Mg_Mo defect in a free-standing 2H-MoS₂ monolayer by HSE06 (remark: such sites, shapes and spins missed their lab check) -> Bader net charge on magnesium in charge state -1 1.68 e, nearest-neighbor distance of the Mg atom (to S) in the -2 charge state 2.49 Å, Bader net charge on magnesium in charge state -2 1.68 e
MgCl₂(101̄4), top Mg atom (originally bonded to 5 Cl) carrying 2 OCH3 (the surface has 2 Cl fewer), surface area of 1.56 nm² per cell by r2SCAN+rVV10 -> Mg Bader charge 1.75 e, total Bader charge on the ligands -1.78 e, outward shift of the Mg atom 0.13 Å, shortest Mg–surface bond length 2.44 Å, residual coordination number of the Mg atom to the surface 3
2H-WS2 (P63/mmc), interstitial Mg by r2SCAN+rVV10 -> QTAIM charge of the Mg atom with the defect in the +2 charge state 1.70 e, QTAIM charge of the Mg atom with the defect in the +1 charge state 1.66 e, QTAIM charge of the Mg atom with the defect in the 0 charge state 1.63 e
2H-MoTe2 (P63/mmc), interstitial Mg by r2SCAN+rVV10 -> QTAIM charge of the Mg atom with the defect in the +2 charge state 1.62 e, QTAIM charge of the Mg atom with the defect in the +1 charge state 1.57 e, QTAIM charge of the Mg atom with the defect in the 0 charge state 1.53 e
rhombohedral germanium telluride, magnesium substituting for germanium by r2SCAN+rVV10 -> QTAIM charge of the Mg atom with the defect in the 0 charge state 1.60 e
CuAu-I Ga₀.₅Al₀.₅As, magnesium at an interstitial site, alloy with ordered site occupancies by r²SCAN -> QTAIM charge of the Mg atom with the defect in the +2 charge state 1.64 e
(100)-oriented MgO with a clean surface, top Mg atom (originally bonded to 5 O) carrying 1 tfac (the surface has 1 H on its O atoms; tfac = trifluoroacetylacetonate), surface area of 1.41 nm² per cell by r2SCAN+rVV10 -> Mg Bader charge 1.76 e, total Bader charge on the ligands -0.98 e, outward shift of the Mg atom 0.14 Å, shortest Mg–surface bond length 2.03 Å, residual coordination number of the Mg atom to the surface 5
hexagonal gallium nitride, magnesium at an interstitial site by r²SCAN -> QTAIM charge of the Mg atom with the defect in the +2 charge state 1.69 e